Computed values

ordered YSe0.8S0.2 (No. 139)
functional: r2SCAN meta-GGA
transparency bandwidth above the lowest plasmon energy: 0.00 eV
hyperbolic bandwidth: 0.00 eV
CIELAB chroma: 40
color coordinate L*: 82
red–green coordinate a*: -1
CIELAB b*: 40

thallium calcium oxide TlCa4O5 (No. 87)
functional: r²SCAN+rVV10
transparency bandwidth above the lowest plasmon energy: 0.67 eV
hyperbolic bandwidth: 1.28 eV
CIELAB chroma: 12
color coordinate L*: 46
red–green coordinate a*: -2
CIELAB b*: -12

orthorhombic RuSrO3
functional: r2SCAN meta-GGA
transparency bandwidth above the lowest plasmon energy: 0.00 eV
hyperbolic bandwidth: 0.00 eV
CIELAB chroma: 12
color coordinate L*: 50
red–green coordinate a*: 8
CIELAB b*: -9

L21 AlFeCo2
functional: r2SCAN meta-GGA
transparency bandwidth above the lowest plasmon energy: 0.00 eV
hyperbolic bandwidth: 0.00 eV
CIELAB chroma: 14
color coordinate L*: 86
red–green coordinate a*: -10
CIELAB b*: 9

Sr2FeO4 (I4/mmm)
functional: r2SCAN meta-GGA
transparency bandwidth above the lowest plasmon energy: 0.49 eV
hyperbolic bandwidth: 1.12 eV
CIELAB chroma: 16
color coordinate L*: 54
red–green coordinate a*: -4
CIELAB b*: -15

Sr7Au5 intermetallic (No. 12)
functional: r²SCAN+rVV10
transparency bandwidth above the lowest plasmon energy: 0.15 eV
hyperbolic bandwidth: 0.00 eV
CIELAB chroma: 6
color coordinate L*: 86
red–green coordinate a*: -2
CIELAB b*: 6

scandium selenide Sc11Se12 (No. 65)
functional: r2SCAN meta-GGA
transparency bandwidth above the lowest plasmon energy: 0.00 eV
hyperbolic bandwidth: 0.00 eV
CIELAB chroma: 42
color coordinate L*: 45
red–green coordinate a*: 42
CIELAB b*: 2

L21 FeCo2Ge
functional: r2SCAN meta-GGA
transparency bandwidth above the lowest plasmon energy: 0.08 eV
hyperbolic bandwidth: 0.00 eV
CIELAB chroma: 20
color coordinate L*: 84
red–green coordinate a*: -13
CIELAB b*: 15

rubidium lanthanum niobium oxide Rb2LaNb2O7 (No. 63)
functional: r2SCAN meta-GGA
transparency bandwidth above the lowest plasmon energy: 3.03 eV
hyperbolic bandwidth: 0.96 eV
CIELAB chroma: 9
color coordinate L*: 34
red–green coordinate a*: -1
CIELAB b*: -9

copper zirconium sulfide CuZr4S8 (No. 156)
functional: r2SCAN meta-GGA
transparency bandwidth above the lowest plasmon energy: 0.89 eV
hyperbolic bandwidth: 0.35 eV
CIELAB chroma: 10
color coordinate L*: 66
red–green coordinate a*: -3
CIELAB b*: 9

In3Se4 (P-43m)
functional: r²SCAN+rVV10
transparency bandwidth above the lowest plasmon energy: 0.50 eV
hyperbolic bandwidth: 0.00 eV
CIELAB chroma: 16
color coordinate L*: 47
red–green coordinate a*: -1
CIELAB b*: -16

perovskite IrCaO3
functional: r2SCAN meta-GGA
transparency bandwidth above the lowest plasmon energy: 0.00 eV
hyperbolic bandwidth: 0.00 eV
CIELAB chroma: 10
color coordinate L*: 62
red–green coordinate a*: -6
CIELAB b*: -7

Th2CN (R-3m)
functional: r2SCAN meta-GGA
transparency bandwidth above the lowest plasmon energy: 0.01 eV
hyperbolic bandwidth: 0.00 eV
CIELAB chroma: 18
color coordinate L*: 62
red–green coordinate a*: -7
CIELAB b*: 17

yttrium bismuth telluride Y4Bi3Te (No. 139)
functional: r2SCAN meta-GGA
transparency bandwidth above the lowest plasmon energy: 0.00 eV
hyperbolic bandwidth: 0.00 eV
CIELAB chroma: 1
color coordinate L*: 68
red–green coordinate a*: -1
CIELAB b*: -1

C1b PtMnSb
functional: r2SCAN meta-GGA
transparency bandwidth above the lowest plasmon energy: 0.00 eV
hyperbolic bandwidth: 0.00 eV
CIELAB chroma: 10
color coordinate L*: 64
red–green coordinate a*: -5
CIELAB b*: -8

Pr3SbTe2 (No. 71)
functional: r²SCAN+rVV10
transparency bandwidth above the lowest plasmon energy: 0.00 eV
hyperbolic bandwidth: 0.00 eV
CIELAB chroma: 10
color coordinate L*: 57
red–green coordinate a*: -6
CIELAB b*: -8

La3P2Te (No. 12)
functional: r2SCAN meta-GGA
transparency bandwidth above the lowest plasmon energy: 0.59 eV
hyperbolic bandwidth: 0.00 eV
CIELAB chroma: 3
color coordinate L*: 62
red–green coordinate a*: -3
CIELAB b*: 1

MgTaN2 (I41/amd)
functional: r2SCAN meta-GGA
transparency bandwidth above the lowest plasmon energy: 0.15 eV
hyperbolic bandwidth: 1.25 eV
CIELAB chroma: 42
color coordinate L*: 74
red–green coordinate a*: 16
CIELAB b*: 38

Zr5N6 (C2/m)
functional: r2SCAN meta-GGA
transparency bandwidth above the lowest plasmon energy: 0.33 eV
hyperbolic bandwidth: 0.00 eV
CIELAB chroma: 23
color coordinate L*: 46
red–green coordinate a*: 2
CIELAB b*: -23

LiTiO2 (Fd-3m)
functional: r2SCAN meta-GGA
transparency bandwidth above the lowest plasmon energy: 2.20 eV
CIELAB chroma: 67
color coordinate L*: 48
red–green coordinate a*: 53
CIELAB b*: 42
lowest of the three principal plasma energies: 1.19 eV

barium magnesium antimonide BaMgSb2 (No. 139)
functional: r²SCAN+rVV10
transparency bandwidth above the lowest plasmon energy: 0.00 eV
hyperbolic bandwidth: 1.32 eV
CIELAB chroma: 15
color coordinate L*: 55
red–green coordinate a*: -1
CIELAB b*: -15

lanthanum bismuth oxide La2Bi2O7 (No. 227)
functional: r2SCAN meta-GGA
transparency bandwidth above the lowest plasmon energy: 1.41 eV
hyperbolic bandwidth: 0.00 eV
CIELAB chroma: 13
color coordinate L*: 52
red–green coordinate a*: -12
CIELAB b*: 5

thulium manganese oxide TmMn2O6 (No. 162)
functional: r2SCAN meta-GGA
transparency bandwidth above the lowest plasmon energy: 0.00 eV
hyperbolic bandwidth: 0.00 eV
CIELAB chroma: 9
color coordinate L*: 50
red–green coordinate a*: 0.00
CIELAB b*: -9

magnesium tin oxide Mg2Sn9O13 (No. 12)
functional: r2SCAN meta-GGA
transparency bandwidth above the lowest plasmon energy: 0.00 eV
hyperbolic bandwidth: 1.02 eV
CIELAB chroma: 14
color coordinate L*: 67
red–green coordinate a*: -8
CIELAB b*: 12